Al9Sr5 (space group #166) (r2SCAN-optimized geometry) was studied in PBEsol + Boltzmann transport with a constant relaxation time (remark: the same calculation in r2SCAN missed its lab check on Hall coefficients for a constant mean free path; so anisotropic that a polycrystal's value can lie far from the mean), where its ordinary low-field Hall coefficient RH for B ∥ a at 295 K (negative for electrons) equals 3.71 ×10⁻¹⁰ m³/C, its 295 K low-field ordinary Hall coefficient (B along c, electrons negative, holes positive) equals 5.33 ×10⁻¹⁰ m³/C and its orientation-averaged normal Hall coefficient at 295 K (low field, negative for n-type conduction) equals 4.25 ×10⁻¹⁰ m³/C.
Within PBEsol + Boltzmann transport with a constant relaxation time, fcc Cu (r2SCAN-optimized geometry) (remark: the same calculation in r2SCAN missed its lab check on Hall coefficients for a constant mean free path) is found to have a low-field ordinary Hall constant at 295 K (positive if hole-like) of -0.453 ×10⁻¹⁰ m³/C.
CuAuSn (space group I4/mmm) (r2SCAN structure) was studied in r²SCAN + spin-orbit coupling + Boltzmann transport with a constant mean free path (remark: the same calculation in r2SCAN missed its lab check), where its ordinary low-field Hall coefficient RH for B ∥ a at 295 K (negative for electrons) equals -0.568 ×10⁻¹⁰ m³/C, its 295 K low-field ordinary Hall coefficient (B along c, electrons negative, holes positive) equals -0.515 ×10⁻¹⁰ m³/C and its orientation-averaged normal Hall coefficient at 295 K (low field, negative for n-type conduction) equals -0.551 ×10⁻¹⁰ m³/C.
PdLi2 (space group #191) (r2SCAN-optimized geometry) was studied in PBEsol + Boltzmann transport with a constant relaxation time (remark: the same calculation in r2SCAN missed its lab check on Hall coefficients for a constant mean free path; the lattice has imaginary phonons at 295 K in one or more functionals; so anisotropic that a polycrystal's value can lie far from the mean), where its ordinary low-field Hall coefficient RH for B ∥ a at 295 K (negative for electrons) equals -1.01 ×10⁻¹⁰ m³/C, its 295 K low-field ordinary Hall coefficient (B along c, electrons negative, holes positive) equals -0.331 ×10⁻¹⁰ m³/C and its orientation-averaged normal Hall coefficient at 295 K (low field, negative for n-type conduction) equals -0.783 ×10⁻¹⁰ m³/C.
Within PBEsol + Boltzmann transport with a constant mean free path, HP-SnPdLa (r2SCAN-optimized geometry) (remark: the same calculation in r2SCAN missed its lab check; so anisotropic that a polycrystal's value can lie far from the mean) is found to have an ordinary low-field Hall coefficient RH for B ∥ a at 295 K (negative for electrons) of 5.43 ×10⁻¹⁰ m³/C, a 295 K low-field ordinary Hall coefficient (B along c, electrons negative, holes positive) of -37.1 ×10⁻¹⁰ m³/C and an orientation-averaged normal Hall coefficient at 295 K (low field, negative for n-type conduction) of -8.75 ×10⁻¹⁰ m³/C.
ReGe2 (space group #12) (r²SCAN geometry, b < c < a setting) was studied in PBEsol + Boltzmann transport with a constant mean free path (remark: the same calculation in r2SCAN missed its lab check; a component's sign depends on the scattering that is assumed; so anisotropic that a polycrystal's value can lie far from the mean), where its orientation-averaged normal Hall coefficient at 295 K (low field, negative for n-type conduction) equals 3.58 ×10⁻¹⁰ m³/C.
Within r²SCAN + Boltzmann transport with a constant relaxation time, BeTa2 (space group #140) (r2SCAN-optimized geometry) (remark: this method missed its lab check on Hall coefficients for a constant mean free path) is found to have an ordinary low-field Hall coefficient RH for B ∥ a at 295 K (negative for electrons) of 1.22 ×10⁻¹⁰ m³/C, a 295 K low-field ordinary Hall coefficient (B along c, electrons negative, holes positive) of 5.19 ×10⁻¹⁰ m³/C and an orientation-averaged normal Hall coefficient at 295 K (low field, negative for n-type conduction) of 2.54 ×10⁻¹⁰ m³/C.
Within LAK + Boltzmann transport with a constant mean free path, CoVB3 (space group #63) (r²SCAN meta-GGA geometry, axes labelled b, a, c from longest to shortest) (remark: the same calculation in r2SCAN missed its lab check; the mean Hall coefficient's sign depends on the scattering that is assumed; so anisotropic that a polycrystal's value can lie far from the mean) is found to have an ordinary low-field Hall coefficient RH for B ∥ a at 295 K (negative for electrons) of -1.10 ×10⁻¹⁰ m³/C, an ordinary low-field Hall coefficient RH for B ∥ b at 295 K (negative for electrons) of -2.37 ×10⁻¹⁰ m³/C, a 295 K low-field ordinary Hall coefficient (B along c, electrons negative, holes positive) of 1.32 ×10⁻¹⁰ m³/C and an orientation-averaged normal Hall coefficient at 295 K (low field, negative for n-type conduction) of -0.714 ×10⁻¹⁰ m³/C.